{"formula": "ZnHg₅S₂Te₄", "sg": "P3m1", "xc": "MACE-MPA-0 (machine-learned potential)", "ΔHf [eV/atom]": -0.19}